{"formula": "Y3Sc7", "sg": "No. 12", "xc": "r2SCAN", "nearest-neighbour bond length d(Y–Sc) [Å]": 3.33, "Sc–Sc nearest-neighbor distance [Å]": 3.35}